Formula & Space group & Case & Functional & Remark & Near-Fermi-level density of states (DOS, window half-width ≈ 0.2 eV) [states/eV per atom] \\
\hline
Ag3CuPd2Sn2 & Amm2 & on the lattice of Ag3CuNi2Sn2 & DFT (PBE) & doubtful & 0.320 \\